Calculations on Cs2Au2Sn (I41/amd) with DFT-r2SCAN yield a D_calc of 6.76 g cm⁻³, an E_compound − E_competing phases of 84 meV per atom and a cohesion energy of 2.62 eV atom⁻¹.

With r2SCAN+rVV10, we obtain for CsMn₂TlSb₂ (P4mm) a shear modulus G of 10 GPa and a Young's modulus (Y) of 25 GPa.

Calculations on boron bismuthide (P1̄) with r2SCAN+rVV10 yield a formation enthalpy of 0.15 eV atom⁻¹.

Calculations on MnPd₇ (Fm3̄m) with DFT-r2SCAN yield a max. atomic moment of 4.27 Bohr magnetons, a magnetization of 0.63 T, an absolute DOS spin polarization at E_F of 56 % and a FM stabilisation energy against the most favourable competing order of 24 meV per magnetic atom.

Calculations on ZnMn₂WO₆ (R3) with r2SCAN+U+rVV10 yield a shear modulus G of 42.8 GPa and a Young's modulus (Y) of 117 GPa.

Calculations on Sc₃GaN₄ (Cmmm) with DFT-r2SCAN yield a magnetic moment of 0.00 μB/atom.

Calculations on Mn₃Zn (Cmcm) with LDA, by a search for non-collinear orders yield a total magnetic moment allowing for noncollinear order of 0.00 μB per formula unit.

Calculations on RbInTe₂ (C2/c) with r2SCAN+rVV10 yield a formation enthalpy of -0.87 eV atom⁻¹.